DFT results

| compound | symmetry | system | theory | remark | result |
|---|---|---|---|---|---|
| PdAu9Ag2 | P4/mmm | neutral Au monovacancy (site 3 of 4), 24-atom host supercell | r2SCAN | doubtful: the cell, or its vacuum, may be too small for this result | mean outward NN displacement Δr around the defect -0.029 Å |
| CoPTe | P2_1/c | (1 0 0) surface, 11.5 Å thick film | PBEsol | - | specific surface energy 0.43 J/m² |
| Zr3GeO8 | I-42m | neutral Ge-on-Zr antisite (4-fold site), 24-atom cell, from the pure elements | r²SCAN+D3(BJ) | - | energy of formation 6.21 eV |
| Zn4STe3 | I-42m | (1 0 0) surface, 5.9 Å thick film | HSE06 | - | IP 6.05 eV |
| YNiAl4Ge2 | R-3m | (11-20) surface, 8.1 Å thick film | r2SCAN | - | mean distance to the closest neighbouring atom 2.480 Å; separation of the film's two opposite outermost atomic planes 6.551 Å; closest atom–atom distance 2.338 Å |
| BaSrGe2 | Pmc2_1 | (0 1 0) surface, 6.3 Å thick film | r2SCAN | - | specific surface energy 0.61 J/m² |
| Y4ScAg5 | P4/mmm | (1 0 1) surface, 10.3 Å thick film | PET-OMAD-S (machine-learned potential) | - | specific surface energy 1.29 J/m² |
| Ta5Co | Cmmm | (1 0 0) surface, 9.1 Å thick film | N12 | - | WF 4.31 eV |
| delta′-Ti2N | - | In atom occupying a Ti lattice site, substitution level 1/20 | BEEF-vdW | doubtful: it includes the strain energy of another functional's geometry | ΔE_sub 3.48 eV |
| CoCrAs2 | Pmn21 | - | PBEsol | - | average volume per atom 13.7 Å³ per atom |
| Pd2GeSi | P4mm | (1 1 0) surface, 14.5 Å thick film | r²SCAN+rVV10 | doubtful: it includes the strain energy of another functional's geometry | specific surface energy 1.00 J/m² |
| ScAg2Zn | P4mm | neutral Ag-on-Sc antisite, 32-atom cell | r2SCAN | - | mean outward NN displacement Δr around the defect -0.032 Å; maximum host-atom displacement Δr_max 0.070 Å |
| Nb3Ir | Pm-3n | Bi atom occupying a Nb lattice site, substitution level 1/24 | PBEsol | - | ΔE_sub 1.71 eV |
| Hf2ZnC | Cmcm | - | PBEsol | - | average volume per atom 15.3 Å³ per atom |
| Li2MgTiO4 | I-4m2 | (1 0 0) surface, 6.0 Å thick film | HSE06 | - | specific surface energy 0.84 J/m² |
| SnGe4Si9 | R3m | neutral H interstitial, 42-atom cell, from the pure elements | r2SCAN | - | energy of formation 1.48 eV |
| CuMoO4 | Cmcm | (1 1 0) surface, 9.6 Å thick film | HISS | - | calculated energy gap 3.31 eV |
| Sn3Ge2 | Cm | neutral Sn monovacancy (site 1 of 6), supercell of 30 atoms, under germanium-rich conditions | HSE06 | doubtful: it includes the strain energy of another functional's geometry | energy of formation 2.16 eV |
| monoclinic NaOH | - | neutral H monovacancy, 24-atom host supercell | r2SCAN | - | cell spin magnetic moment 1 Bohr magnetons |
| Cu3Au-type Ni3Sn | - | Ga atom occupying a Ni lattice site, substitution level 1/24 | PBEsol | - | ΔE_sub 0.09 eV |
| Nb5Se2 | I4/mmm | - | r²SCAN+D3(BJ) | - | length of lattice vector a 3.348 Å; unit cell dimension c 23.29 Å |
| ZrTi3V2C6 | C2/m | (1 1 0) surface, 8.7 Å thick film | PBEsol | - | specific surface energy 2.69 J/m² |
| NbV6Mo2 | C2/m | - | PBEsol | - | compression modulus 209 GPa |
| Pd7Cu4In | P-1 | (0 0 1) surface, 19.8 Å thick film | r2SCAN | - | specific surface energy 1.54 J/m² |